Calculated properties

According to r2SCAN+rVV10//rev-vdW-DF2, the reaction SiBrCl3* → SiCl3* + Br* on Si-terminated Mo3Si(110) (remark: the same calculation in rev-vdW-DF2 missed its lab check; an adsorbed state has a lower form, perhaps behind a barrier; DFT didn't follow the whole path) has an activation energy from the adsorbed reactant of 0.28 eV.
According to optB88-vdW//rev-vdW-DF2, the reaction Al(acac)Cl2* → AlCl2* + acac* on Al/Sc-terminated Al3Sc(111) (acac: acetylacetonate) (remark: the same calculation in rev-vdW-DF2 missed its lab check) has an activation energy from the adsorbed reactant of 0.75 eV and a saddle-point energy with respect to the gaseous reactant of -1.29 eV.
According to r2SCAN+rVV10//rev-vdW-DF2, the reaction AlCpI2* → AlI2* + (Cp)* on Al-terminated Al3Ti(110) (remark: the same calculation in rev-vdW-DF2 missed its lab check) has an activation energy from the adsorbed reactant of 0.50 eV and a saddle-point energy with respect to the gaseous reactant of -1.86 eV.
At the RPBE//rev-vdW-DF2 level, the reaction CH2C* → CH2* + C* on Al/Rh-terminated RhAl(110) shows an activation energy from the adsorbed reactant of 2.21 eV.
At the RPBE//rev-vdW-DF2 level, *Ru(C2H5) → *Ru + *C2H5 on Ru(10-15) shows an activation energy from the adsorbed reactant of 0.41 eV.
At the r2SCAN+rVV10//rev-vdW-DF2 level, the elementary step WO2F* + * → WOF* + O* on W(110) (remark: the same calculation in rev-vdW-DF2 missed its lab check) shows an activation energy from the adsorbed reactant of 0.05 eV.
At the r2SCAN+rVV10//rev-vdW-DF2 level, the reaction NC(O)O* → CO2* + N* on Cu(111) (remark: the same calculation in rev-vdW-DF2 missed its lab check) shows an activation energy from the adsorbed reactant of 0.56 eV.
At the rev-vdW-DF2 level, the reaction Si2* → 2 Si* on Si-terminated C54-TiSi2(111) (remark: this method missed its lab check; the saddle has no imaginary mode on a rigid slab; the surface itself rearranges) shows an activation energy from the adsorbed reactant of 0.56 eV.
According to RPBE//rev-vdW-DF2, the surface reaction C2H5_ads → CH3_ads + CH2_ads over Co(0001) has an activation energy from the adsorbed reactant of 1.11 eV.
According to optB88-vdW//rev-vdW-DF2, the reaction CH2C(CH2)OH* → CH2C(CH2)O* + H* on Ir(111) (remark: the same calculation in rev-vdW-DF2 missed its lab check) has an activation energy from the adsorbed reactant of 0.48 eV.
According to optB88-vdW//rev-vdW-DF2, the surface reaction CH2CCHC(CH2)OH* → CH2CCHC(CH2)O* + H* on the Si-terminated PtSi(011) surface (axes b < a < c) (remark: the same calculation in rev-vdW-DF2 missed its lab check; the barrier may be too low, as DFT didn't follow the whole path) has an activation energy from the adsorbed reactant of 0.57 eV and a saddle-point energy with respect to the gaseous reactant of -2.46 eV.
According to r2SCAN+rVV10//rev-vdW-DF2, the surface reaction SiH4_ads → SiH3_ads + H_ads on Mo(110) with 10.7 × 10¹⁴ cm⁻² of preadsorbed F (periodic surface cell of 1.12 square nanometres) (remark: the same calculation in rev-vdW-DF2 missed its lab check on clean surfaces' barriers; the layer rearranges into a higher form than its reference, and a lower one may exist; an adsorbed state may be short-lived; it may split as it lands; the layer has a lower arrangement that the search missed; the top lies below the separated reactants or products) has an activation energy from the adsorbed reactant of -0.06 eV.
According to RPBE//rev-vdW-DF2, dissociation of adsorbed N2 into 2 adsorbed N atoms on Rh(111) at an O precoverage of 9.9 nm⁻² (periodic surface cell of 1.01 square nanometres) (remark: the barrier may be too high, as the path starts above the reactants' lowest state; the layer rearranges into a higher form than its reference, and a lower one may exist; the search may have missed a lower arrangement of the layer) has an activation energy from the adsorbed reactant of 4.52 eV and a saddle-point energy with respect to the gaseous reactant of 4.58 eV.
According to RPBE//rev-vdW-DF2, the splitting of surface-bound NO into adsorbed nitrogen and oxygen atoms on Si-terminated NbSi2(10-12) (remark: the surface itself rearranges) has an activation energy from the adsorbed reactant of 0.30 eV.
At the r2SCAN+rVV10//rev-vdW-DF2 level, CH2NH2(ads) → CHNH2(ads) + H(ads) on Si-terminated tetragonal MoSi2(112) (remark: the same calculation in rev-vdW-DF2 missed its lab check) shows an activation energy from the adsorbed reactant of 1.51 eV.
At the optB88-vdW//rev-vdW-DF2 level, the surface reaction Ta(CH3O)3(NH)* → Ta(CH3O)2(NH)* + CH3O* on the N termination of ε-phase TaN(10-11) (remark: the same calculation in rev-vdW-DF2 missed its lab check) shows an activation energy from the adsorbed reactant of 0.55 eV.
According to optB88-vdW//rev-vdW-DF2, the reaction CH3CNCH3* → CH3NCCH2* + H* on Ru/Si-terminated CsCl-type RuSi(110) (remark: the same calculation in rev-vdW-DF2 missed its lab check) has an activation energy from the adsorbed reactant of 1.00 eV.
According to rev-vdW-DF2, the reaction SiI3N(C(CH3)(NCH(CH3)2))(CH(CH3)2)* → iPr-amd* + SiI3* on Ni/Si-terminated NiSi(111) (iPr-amd: N,N'-diisopropylacetamidinate) (remark: this method missed its lab check; a lower, chelated state may have been missed; only an estimate, as no saddle converged; the top lies below the separated reactants or products) has an activation energy from the adsorbed reactant of -0.04 eV.
At the rev-vdW-DF2 level, the formation of MoO2NBr* and H* from MoO2(NH)Br* on the Mo/N-terminated β-Mo2N(001) slab (remark: this method missed its lab check; the program warned about an electronic state) shows an activation energy from the adsorbed reactant of 1.62 eV.
At the r2SCAN+rVV10//rev-vdW-DF2 level, the elementary step CH3Cl* + * → CH3* + Cl* on Ni(111) (remark: the same calculation in rev-vdW-DF2 missed its lab check) shows an activation energy from the adsorbed reactant of 0.33 eV and a saddle-point energy with respect to the gaseous reactant of -0.26 eV.
According to r2SCAN+rVV10//rev-vdW-DF2, the reaction CH3* → CH2* + H* on Al-terminated γ-TiAl(110) (remark: the same calculation in rev-vdW-DF2 missed its lab check; the slab's lower magnetic state isn't used) has an activation energy from the adsorbed reactant of 0.94 eV.
At the r2SCAN+rVV10//rev-vdW-DF2 level, the reaction CH3CH* → CH2CH* + H* on Si-terminated MnP-type RhSi(011) (axes b < a < c) (remark: the same calculation in rev-vdW-DF2 missed its lab check) shows an activation energy from the adsorbed reactant of 0.95 eV.
According to r2SCAN+rVV10//rev-vdW-DF2, dissociation of adsorbed CH2C into CHC* and H* on Al-terminated Al3Ta(110) (remark: the same calculation in rev-vdW-DF2 missed its lab check) has an activation energy from the adsorbed reactant of 1.34 eV.
According to optB88-vdW//rev-vdW-DF2, the reaction Al(acac)I* → AlI* + acac* on Al-terminated θ-CuAl2(001) (acac: acetylacetonate) (remark: the same calculation in rev-vdW-DF2 missed its lab check; the surface itself rearranges) has an activation energy from the adsorbed reactant of 1.08 eV.
At the r2SCAN+rVV10//rev-vdW-DF2 level, cyclo[CH(SiCl)CHCHCHCH](ads) → C5H5(ads) + SiCl(ads) over Si-terminated CoSi2 (111) (remark: the same calculation in rev-vdW-DF2 missed its lab check) shows an activation energy from the adsorbed reactant of 0.81 eV.
According to r2SCAN+rVV10//rev-vdW-DF2, the dissociation of adsorbed CH3CH2CH2 to adsorbed CH3CH2CH and H on Sc/Si-terminated ScSi(010) (unit cell with c < a < b) (remark: the same calculation in rev-vdW-DF2 missed its lab check; the program warned about an electronic state) has an activation energy from the adsorbed reactant of 1.81 eV.
According to optB88-vdW//rev-vdW-DF2, the dissociation step *Ti(HCl)(NH)Cl3 → *Ti(NH)Cl3 + *HCl on the (100) facet of TiN terminated by both N and Ti (remark: the same calculation in rev-vdW-DF2 missed its lab check; freeing the products takes more than this barrier; only an estimate, as no saddle converged; a reactant or product has no intact minimum) has an activation energy from the adsorbed reactant of 0.16 eV.
According to r2SCAN+rVV10//rev-vdW-DF2, SiFI(ads) → SiF(ads) + I(ads) on Si-terminated tetragonal WSi2(112) (remark: the same calculation in rev-vdW-DF2 missed its lab check; the saddle is mainly another motion than the bond's breaking) has an activation energy from the adsorbed reactant of 0.09 eV.
According to RPBE//rev-vdW-DF2, dissociation of adsorbed CH3NCCH2 into CH2CNCH2* and H* on Al-terminated RuAl(100) (remark: the barrier may be too low, as DFT didn't follow the whole path) has an activation energy from the adsorbed reactant of 1.00 eV and a saddle-point energy with respect to the gaseous reactant of -0.61 eV.
At the r2SCAN+rVV10//rev-vdW-DF2 level, CH2OH* dissociation to CHOH* + H* on the IrAl(110) surface exposing both Al and Ir (remark: the same calculation in rev-vdW-DF2 missed its lab check) shows an activation energy from the adsorbed reactant of 0.54 eV.
At the optB88-vdW//rev-vdW-DF2 level, dissociation of adsorbed CHNH into HCN* and H* on Si-terminated NiSi2(111) (remark: the same calculation in rev-vdW-DF2 missed its lab check) shows an activation energy from the adsorbed reactant of 1.53 eV.
At the r2SCAN+rVV10//rev-vdW-DF2 level, SiI2N(C(CH3)(NCH3))(CH3)* → SiIN(C(CH3)(NCH3))(CH3)* + I* on the Ni-terminated δ-Ni2Si(100) surface (b < a < c) (remark: the same calculation in rev-vdW-DF2 missed its lab check) shows an activation energy from the adsorbed reactant of 0.09 eV.